Calculated properties

compound & space group & case & theory & remark & result \\
\hline
wurtzite GaN & P63mc & O on N's site next to interstitial H, net spin 1 μB at charge +1 and 0 μB at charge 0, in a metastable form at charge 0 & r2SCAN & one charge is never the lowest (negative U); the pair isn't bound at some charges; one charge would lose its carrier to a band; such values missed their lab check & E(q = +1, R$_{eq}$ of q = 0) − E(q = +1, R$_{eq}$ of q = +1) 0.88 eV; Huang–Rhys S of the final charge state +1 after a vertical transition at the geometry of charge state 0 21; ħω_eff, charge state q = +1, along the +1/0 configuration coordinate 38 meV; ħω_eff, charge state q = 0, along the +1/0 configuration coordinate 28 meV; emission linewidth at 0 K for hole capture by the 0 charge state 0.47 eV \\
m-HfO$_{2}$ & - & (La$_\text{Hf}$ + Cu$_\text{i}$) complex, M$_{tot}$ = 1 μ_B at q = -1, M$_{tot}$ = 0 μ_B at q = -2 & HSE06 & one charge is never the lowest (negative U); such values missed their lab check & E(q = -1, R$_{eq}$ of q = -2) − E(q = -1, R$_{eq}$ of q = -1) 1.01 eV; Huang–Rhys S of the final charge state -1 after a vertical transition at the geometry of charge state -2 28; ħω_eff, charge state q = -1, along the -1/-2 configuration coordinate 29 meV; E(q = -2, R$_{eq}$ of q = -1) − E(q = -2, R$_{eq}$ of q = -2) 0.96 eV; Huang–Rhys S of the final charge state -2 after a vertical transition at the geometry of charge state -1 26; ħω_eff, charge state q = -2, along the -1/-2 configuration coordinate 31 meV \\
wurtzite AlN & P6$_{3}$mc, hexagonal & P$_\text{Al}$, M$_{tot}$ = 0 μ_B at q = 0, M$_{tot}$ = 1 μ_B at q = -1 & r2SCAN & one charge is never the lowest (negative U); such values missed their lab check & E(q = 0, R$_{eq}$ of q = -1) − E(q = 0, R$_{eq}$ of q = 0) 1.82 eV; Huang–Rhys S of the final charge state 0 after a vertical transition at the geometry of charge state -1 29; ħω_eff, charge state q = 0, along the 0/-1 configuration coordinate 59 meV; ħω_eff, charge state q = -1, along the 0/-1 configuration coordinate 37 meV; emission linewidth at 0 K for hole capture by the -1 charge state 0.55 eV \\
low quartz (SiO$_{2}$) & - & (C$_\text{O}$ + Cu$_\text{i}$) complex, M$_{tot}$ = 2 μ_B at q = +1, M$_{tot}$ = 1 μ_B at q = 0 & HSE06 & the spin is unsure; such values missed their lab check & E(q = +1, R$_{eq}$ of q = 0) − E(q = +1, R$_{eq}$ of q = +1) 1.07 eV; E(q = 0, R$_{eq}$ of q = +1) − E(q = 0, R$_{eq}$ of q = 0) 1.38 eV \\
Hf1 O4 Zr1 & Pc, monoclinic & (Mg$_\text{Hf}$ + V$_\text{O}$) complex, 2Hf+1Zr-coordinated O site (mean 2.11 Å), net spin polarization 0 μB in the +2 charge state and 1 μB in the +1 charge state & r2SCAN & one charge is never the lowest (negative U); from an extrapolated curve; such values missed their lab check & E(q = +2, R$_{eq}$ of q = +1) − E(q = +2, R$_{eq}$ of q = +2) 2.17 eV; E(q = +1, R$_{eq}$ of q = +2) − E(q = +1, R$_{eq}$ of q = +1) 4.05 eV \\
A-type La$_{2}$O$_{3}$ & - & Ni$_\text{La}$, M$_{tot}$ = 6 μ_B at q = +3, M$_{tot}$ = 5 μ_B at q = +2 & HSE06 & the same atoms are lower as another defect; the spin is unsure; from an extrapolated curve; such values missed their lab check & E(q = +3, R$_{eq}$ of q = +2) − E(q = +3, R$_{eq}$ of q = +3) 0.94 eV; Huang–Rhys S of the final charge state +3 after a vertical transition at the geometry of charge state +2 33 \\
corundum (Al$_{2}$O$_{3}$) & - & (C$_\text{Al}$ + V$_\text{O}$) complex, spin-polarized, total moment 0 μB at charge state +3 and 1 μB at charge state +2, not the lowest-energy structure but a metastable one at charge state +3 & DD-r²SCAN & one charge is never the lowest (negative U); such values missed their lab check & E(q = +3, R$_{eq}$ of q = +2) − E(q = +3, R$_{eq}$ of q = +3) 2.56 eV; Huang–Rhys S of the final charge state +3 after a vertical transition at the geometry of charge state +2 33; ħω_eff, charge state q = +3, along the +3/+2 configuration coordinate 73 meV; E(q = +2, R$_{eq}$ of q = +3) − E(q = +2, R$_{eq}$ of q = +2) 2.55 eV; Huang–Rhys S of the final charge state +2 after a vertical transition at the geometry of charge state +3 31; ħω_eff, charge state q = +2, along the +3/+2 configuration coordinate 80 meV \\
Si-I & - & (Pt$_\text{Si}$ + S$_\text{Si}$) complex, M$_{tot}$ = 0 μ_B at q = +2, M$_{tot}$ = 1 μ_B at q = +1 & DD-r²SCAN & such values missed their lab check & E(q = +2, R$_{eq}$ of q = +1) − E(q = +2, R$_{eq}$ of q = +2) 0.12 eV; Huang–Rhys S of the final charge state +2 after a vertical transition at the geometry of charge state +1 5.4; ħω_eff, charge state q = +2, along the +2/+1 configuration coordinate 22 meV; E(q = +1, R$_{eq}$ of q = +2) − E(q = +1, R$_{eq}$ of q = +1) 0.12 eV; Huang–Rhys S of the final charge state +1 after a vertical transition at the geometry of charge state +2 5.3; ħω_eff, charge state q = +1, along the +2/+1 configuration coordinate 22 meV \\
4H-SiC & - & (Si$_\text{C}$ + H$_\text{i}$) complex, at the h site of C, total magnetic moment 0 μ_B for q = +1 and 1 μ_B for q = 0, metastable configuration for q = +1 & DD-r²SCAN & one charge is never the lowest (negative U); such values missed their lab check & E(q = +1, R$_{eq}$ of q = 0) − E(q = +1, R$_{eq}$ of q = +1) 0.94 eV \\
wurtzite ZnO & - & (Sn$_\text{Zn}$ + H$_\text{i}$) complex, spin-polarized, total moment 0 μB at charge state +3 and 1 μB at charge state +2, not the lowest-energy structure but a metastable one at charge state +3 & DD-r²SCAN & one charge is never the lowest (negative U); the pair isn't bound at some charges; such values missed their lab check & E(q = +3, R$_{eq}$ of q = +2) − E(q = +3, R$_{eq}$ of q = +3) 2.23 eV \\